DFT results

crystal & system & functional & remark & result \\
\hline
Si$_{52}$N$_{56}$H$_{16}$ supercell representing Si-rich amorphous SiN:H with 13 at% H & reaction Si-H + HBr → Si-Br + H2 of one molecule with one Si-H bond, at one 1.5 Å bond picked for a low transition state and for a low product, with the attacked Si bonded to 1 H, 2 N and 1 Si, and the leaving H to 1 Si, at the transition state & r2SCAN+rVV10 & the glass is a bond-switching model & magnitude of the imaginary frequency with all other glass atoms fixed 309 1/cm; Si–H distance (attacked atom to leaving atom) 1.95 angstrom; internuclear distance r between the attacked silicon and the bromine of the attacking molecule 3.49 angstrom; separation of the migrating hydrogen from the molecule-derived bromine 2.11 angstrom; H···H separation (leaving atom to transferred atom) 0.80 angstrom \\
ZrSiO$_4$ with an amorphous structure & reaction Si-O + H2 → Si-H + H-O of one molecule with one Si-O bond, at the TS, attacked Si[4O] on a representative 1.67 Å bond, leaving O[1Si, 2Zr] at 126° and 129° to the bond & r2SCAN+rVV10 & a learned potential made the glass & magnitude of the imaginary frequency with all other glass atoms fixed 410 1/cm; Si–O distance (attacked atom to leaving atom) 2.60 angstrom; Si···H separation of the attacked centre and the guest molecule's attacking atom 1.71 angstrom; H(attacking)–H(transferred) distance 0.84 angstrom; leaving O–transferred H separation 1.47 angstrom \\
GeO$_2$ with an amorphous structure & reaction Ge-O + HCl → Ge-Cl + H-O of one molecule with one Ge-O bond, at the TS for cleavage of one typical Ge–O bond (length 1.75 Å, Ge–O–Ge angle 126°, Ge center bound to 4 O, departing O to 2 Ge) & r2SCAN+rVV10 & a learned potential made the glass; the highest of 2 saddles & magnitude of the imaginary frequency with all other glass atoms fixed 202 1/cm; Ge–O distance (attacked atom to leaving atom) 1.89 angstrom; internuclear distance r between the attacked germanium and the chlorine of the attacking molecule 2.56 angstrom; separation of the migrating hydrogen from the molecule-derived chlorine 1.68 angstrom; leaving O–transferred H separation 1.11 angstrom \\
As$_2$Se$_3$ with an amorphous structure & reaction Se-Se + H2O → Se-OH + H-Se of one molecule with one Se-Se bond, at one 2.36 Å bond picked as typical, with the attacked Se bonded to 1 Se and 1 As, and the leaving Se to 1 Se and 1 As at an angle of 108° to the bond, at the transition state & r2SCAN+rVV10 & a learned potential made the glass; the highest of 2 saddles & magnitude of the imaginary frequency with all other glass atoms fixed 616 1/cm; distance of the leaving Se from the Se under attack 2.40 angstrom; internuclear distance r between the attacked selenium and the oxygen of the attacking molecule 2.10 angstrom; separation of the migrating hydrogen from the molecule-derived oxygen 1.85 angstrom; leaving Se–transferred H separation 1.53 angstrom \\